Computed values

Crystal & System & Functional & Remark & Initial-state B 1s binding-energy shift from the perfect crystal (one atom 3.8 Å from the defect's centre) [eV] \\
\hline
h-BN & Al substituting for B complexed with Si substituting for B, at the measured lattice, charge -1 & DFT (r2SCAN) & such values missed their lab check, which had only other elements & 0.28 \\